DFT results

Calculations on Ca2Ag3Zn4In [P-4m2] with r2SCAN meta-GGA yield a bulk modulus B0 of 62 GPa.

With r2SCAN meta-GGA, we obtain for HfSnO4 [Cmmm] a bulk modulus B0 of 216 GPa.

With r2SCAN meta-GGA, we obtain for La2Mg16Pd [R3m] a bulk modulus B0 of 42 GPa.

Calculations on SrSnTe2 [P4/mmm] with r2SCAN+rVV10 yield a bulk modulus B0 of 41 GPa.

With r2SCAN meta-GGA, we obtain for CuAu4Zn5 [P4/mmm] a bulk modulus B0 of 135 GPa.

Calculations on LaFe2B2 [I4/mmm] with r2SCAN meta-GGA yield a bulk modulus B0 of 130 GPa.

Calculations on MoSiP3O11 [R-3c] with r2SCAN+U yield a bulk modulus B0 of 46 GPa.

Calculations on NbRuRhGa [I-4m2] with r2SCAN meta-GGA yield a bulk modulus B0 of 238 GPa.

Calculations on GaAl2C [P63/mmc] with r2SCAN meta-GGA yield a bulk modulus B0 of 115 GPa.

With r2SCAN meta-GGA, we obtain for Mg2GaPN4 [Pmn21] a bulk modulus B0 of 171 GPa.

With r2SCAN meta-GGA, we obtain for ScCu5Al2 [P4/mmm] a bulk modulus B0 of 127 GPa.

Calculations on Nb4WMo5 [P4/mmm] with r2SCAN meta-GGA yield a bulk modulus B0 of 238 GPa.

Calculations on C7H15NaO7Te [P21] with r2SCAN+rVV10 yield a bulk modulus B0 of 19 GPa.

Calculations on BaLaPt2Zn2 [P-3m1] with r2SCAN meta-GGA yield a bulk modulus B0 of 68 GPa.

With r2SCAN meta-GGA, we obtain for langasite-type STGS a bulk modulus B0 of 106 GPa.

With r2SCAN meta-GGA, we obtain for Co4ZnGa3 [R-3m] a bulk modulus B0 of 163 GPa.

Calculations on Ba3Si2P4 [C2/c] with r2SCAN+rVV10 yield a bulk modulus B0 of 50 GPa.

Calculations on La3MgZn8 [R3m] with r2SCAN meta-GGA yield a bulk modulus B0 of 61 GPa.

With r2SCAN meta-GGA, we obtain for BaRh3Cu2 [P6/mmm] a bulk modulus B0 of 125 GPa.

With r2SCAN meta-GGA, we obtain for La3Zn2Ge4 [C2/m] a bulk modulus B0 of 77 GPa.

With r2SCAN meta-GGA, we obtain for Lu2Ni3B6 [Cmmm] a bulk modulus B0 of 205 GPa.

With r2SCAN meta-GGA, we obtain for Hf2PtZn [Amm2] a bulk modulus B0 of 154 GPa.

With r2SCAN meta-GGA, we obtain for BaZr(BO3)2 [R-3] a bulk modulus B0 of 97 GPa.

With r2SCAN meta-GGA, we obtain for Mg4PdGa2 [Cmmm] a bulk modulus B0 of 64 GPa.

Calculations on EuSi2O2N2 [P1] with r2SCAN meta-GGA yield a bulk modulus B0 of 117 GPa.

Calculations on Au2SbP2 [C2/m] with r2SCAN meta-GGA yield a bulk modulus B0 of 83 GPa.

Calculations on LaZrPd2 [P4/mmm] with r2SCAN meta-GGA yield a bulk modulus B0 of 99 GPa.

With r2SCAN meta-GGA, we obtain for CuCrTiSe4 [Imma] a bulk modulus B0 of 80 GPa.

With r2SCAN meta-GGA, we obtain for Cu3TaSe3S [R3m] a bulk modulus B0 of 39 GPa.

Calculations on Sr2Ni3 [P-3m1] with r2SCAN+rVV10 yield a bulk modulus B0 of 42 GPa.

Calculations on Hf2GeAs [P4/mmm] with r2SCAN meta-GGA yield a bulk modulus B0 of 129 GPa.

Calculations on EuCu4Al8 [I4/mmm] with r2SCAN meta-GGA yield a bulk modulus B0 of 107 GPa.